DFT results

According to DFT (r2SCAN), hexagonal VMoSi(10-10) surface (P-62m, No. 189) (23.0 Å film) has a N(E) within ~0.2 eV of EF of 0.560 states/eV per atom.

According to hybrid DFT (HSE06), monoclinic In3GaAl2N6(100) surface (C2, No. 5) (9.9 Å film) has a γ_surf of 1.8 J/m².

At the hybrid DFT (HSE06) level, a neutral Si self-interstitial in orthorhombic ordered Ge0.625Si0.375 (Amm2, No. 38) (48-atom cell) shows a calculated largest energy gap near the Fermi level of 0.609 eV and a calculated energy gap between occupied and unoccupied states of 0.609 eV.

At the DFT-PBEsol level, orthorhombic BaMgAg(001) surface (Pnma, No. 62) (13.5 Å film) shows an electron work function of 2.3 eV.

According to DFT (r2SCAN), tetragonal Ti2Ge(101) surface (I4/mcm, No. 140) (3.9 Å film) has an electron work function of 3.9 eV.

At the DFT (LDA) level, an ultrathin sheet of monoclinic Sc2STe2 (Cm, No. 8) (2 layers) (remark: doubtful: the k-points may have missed a band edge, or a crossing of bands) shows an ionisation energy of 5.2 eV.

According to PBEsol+D3(BJ), rhombohedral SrS2O6 (strontium dithionate) (R3, No. 146) (remark: doubtful) has a hole effective mass (harmonic mean over directions) of 2.304 m_e.

According to DFT (r2SCAN), a (110) film of CrTi2Te4 (about 7 Å thick (on the ordered crystal's own axes)) has a net spin moment of 0.9 Bohr magnetons per atom.

According to HISS, Mg-site Ca in cubic MgIn7 (Fm-3m, No. 225) (1 in 4) (remark: doubtful) has a N(E) within ~0.4 eV of EF of 0.457 states/eV per atom.

At the rVV10 level, NbTi2Te2Se4 (C2/m) shows a ΔHf of -0.8 eV/atom.

At the vdW-DF2 level, an ultrathin sheet of orthorhombic ZrSe5 (Cmcm, No. 63) (1 layer) shows a ΔHf of -0.6 eV/atom.

At the DFT-PBEsol level, a neutral La-on-Zn antisite in LaZnGa3 (P-1) (30-atom cell, from the pure elements) shows a formation energy of 0.5 eV.

At the hybrid DFT (HSE06) level, a neutral Mg monovacancy in tetragonal MgHfAl2 (P4/mmm, No. 123) (32-atom cell) shows a N(E) within ~0.4 eV of EF of 0.261 states/eV per atom.

According to DFT-PBEsol, triclinic In2GaBNP3 (P1, No. 1) has an arithmetic mean of the Voigt and Reuss shear moduli of 54.14 GPa, an E_VRH of 138.1 GPa, a highest phonon frequency at q = 0 for the cell used in the calculation of 860.3 cm^-1, an energy relative to the composition-weighted average of Ga3BNP3 and In3BNP3 in their Cm forms of -5.421 meV per atom, a Poisson's ratio (Voigt–Reuss–Hill average) of 0.275 and an isotropic aggregate VP of 5.908 km s⁻¹.

According to HSE03, tetragonal WMo2O6(100) surface (P42/mnm, No. 136) (9.8 Å film) has an electron work function of 6.3 eV.

At the r2SCAN+rVV10 level, a neutral Cr vacancy (site 2 of 4) in Zr3Cr8Al (P3m1) (36-atom cell, from the pure elements) shows a formation energy of 1.8 eV.